2H-MoSe2 (P63/mmc), F on Se's site / G0W0 from r²SCAN + r²SCAN+rVV10 relaxation energies (remark: a charge may not be stable; a doubtful quasiparticle; not converged with the cell's size; not checked against measurements) / (0/−) CTL above the VBM 1.28 eV
vanadium on W's site in free-standing monolayer 2H-WS2 / r²SCAN+rVV10+SOC (remark: a carrier spreads over the cell; such values missed their lab check) / (0/−) CTL above the VBM 0.45 eV / (0/−) CTL below the CBM 1.26 eV / (0/-1) transition level referenced to vacuum -5.27 eV
4H-SiC (P6_3mc), interstitial Si (Si_i), μ_tot(q = +4) = 0 μB, μ_tot(q = +3) = 1 μB, q = +4 in a metastable atomic configuration / DD-r²SCAN (remark: one charge is never the lowest (negative U); an unsure charge correction) / (4+/3+) CTL above the VBM 0.11 eV / (4+/3+) CTL below the CBM 3.39 eV
gallium nitride (GaN), Re incorporated on the Ga sublattice (Re_Ga), most stable geometry for each charge state / DD-r²SCAN (remark: not checked against measurements) / (2+/+) CTL above the VBM 2.28 eV / pressure coefficient of the (+2/+1) charge transition level with respect to the valence band edge -8 meV/GPa / pressure derivative of the (+2/+1) level depth below the conduction-band minimum 45 meV/GPa
Al7BN8 (Cm), Hf incorporated on the B sublattice (Hf_B), ordered alloy / HSE06 (remark: spin-orbit coupling matters here, and is left out; less sure for a partly filled d or f shell; a lower state may be missing; the host's gap may be too narrow; this method missed its lab check) / (+/−) CTL above the VBM 4.52 eV / (+/−) CTL below the CBM 0.53 eV
Cr on Hf's site in free-standing monolayer 1T-HfS2 / dielectric-dependent range-separated hybrid r²SCAN (remark: a shallow level, mostly set by the cell's size; depends on the cell's size; one charge is never the lowest in HSE06 (negative U); such values missed their lab check) / (0/−) CTL above the VBM 0.67 eV / (0/−) CTL below the CBM 2.38 eV / (0/-1) transition level referenced to vacuum -6.82 eV
Mo atom inserted into amorphous GeO2, cell average, taking the minimum-energy configuration from each cell / DD-PBE0 on r²SCAN geometries (remark: not checked against measurements; a learned potential made the glass) / (+/0) CTL above the VBM 4.96 eV
single Au atom adsorbed on free-standing pentagonal PdS2 monolayer / HSE06 (remark: such values missed their lab check) / (+/0) CTL above the VBM 0.66 eV / (+/0) CTL below the CBM 1.53 eV / (+1/0) transition level referenced to vacuum -5.55 eV / (0/−) CTL above the VBM 1.49 eV / (0/−) CTL below the CBM 0.70 eV / (0/-1) transition level referenced to vacuum -4.72 eV